At the r²SCAN+rVV10 level, InSbTe2 in R-3m shows a shear modulus of 26 GPa and an elastic modulus of 65 GPa.
According to r2SCAN, Al6CrV4SiO24 in P1 has a shear modulus of 56 GPa and an elastic modulus of 143 GPa.
According to r²SCAN+rVV10, Ba$_{5}$Ag$_{2}$As$_{2}$S in #12 has a shear modulus of 13 GPa and an elastic modulus of 35 GPa.
According to r2SCAN, Y$_{7}$ThB$_{16}$ in #191 has a shear modulus of 149 GPa and an elastic modulus of 342 GPa.
According to r2SCAN, VFe$_{7}$RuPd in #99 has a shear modulus of 73 GPa and an elastic modulus of 192 GPa.
According to r2SCAN, Zr$_{6}$CN$_{3}$ in #146 has a shear modulus of 111 GPa and an elastic modulus of 281 GPa.
According to r²SCAN+rVV10, TaSe3 in P21/m has a shear modulus of 29 GPa and an elastic modulus of 71 GPa.
At the r2SCAN level, Ba$_{2}$C$_{6}$O in #164 shows a shear modulus of 67 GPa and an elastic modulus of 168 GPa.